First-principles data

| Crystal | Case | Functional | Remark | Change in adsorption energy from the clean surface (positive if weaker) [eV] |
|---|---|---|---|---|
| NiCp(NO) adsorbed on Ni/Si-terminated NiSi(111) precovered with 1.9 (Cp) per nm² | simulation cell of 1.54 nm² in the surface plane | RPBE//rev-vdW-DF2 | the same calculation in rev-vdW-DF2 missed its lab check on clean surfaces; the clean surface's cell may differ in width | 0.31 |
| MoCl5 adsorbed on Mo(110) precovered with 14.3 Al per nm² | 1.12 nm² cell | RPBE//rev-vdW-DF2 | the same calculation in rev-vdW-DF2 missed its lab check on clean surfaces; it may split as it lands; an adsorbed state may be short-lived | 1.51 |
| NH2 adsorbed on a (10-15) ruthenium surface already carrying 1.8 ethylcyclopentadienyl ligands per square nanometer | simulation cell of 1.69 nm² in the surface plane | r2SCAN+rVV10//rev-vdW-DF2 | the same calculation in rev-vdW-DF2 missed its lab check on clean surfaces; the clean surface's cell may differ in width | 0.14 |
| CH3-precovered (7.4 nm⁻²), Si-terminated Mo3Si(110) with adsorbed MoO2Cl2 | simulation cell of 1.35 nm² in the surface plane | optB88-vdW//rev-vdW-DF2 | the same calculation in rev-vdW-DF2 missed its lab check on clean surfaces; the surface itself rearranges; the layer rearranges into a higher form than its reference, and a lower one may exist; it may split as it lands; the layer has a lower arrangement that the search missed | 1.68 |
| SiHCl3 adsorbed on the Si-precovered (13.7 nm⁻²), Co/Si-terminated (100) surface of CoSi | simulation cell of 1.17 nm² in the surface plane | rev-vdW-DF2 | this method missed its lab check on clean surfaces; a pose with a barely broken bond is lower; an adsorbed state may be short-lived; it may split as it lands; it binds differently on the clean surface | 0.75 |
| Co(acac)2 adsorbed on Si-terminated CoSi2(111) precovered with 2.7 acac per nm² | 1.49 nm² cell, acac: acetylacetonate | RPBE//rev-vdW-DF2 | the same calculation in rev-vdW-DF2 missed its lab check on clean surfaces; an adsorbed state may be short-lived; the search may have missed a lower arrangement of the layer; it binds differently on the clean surface | -0.44 |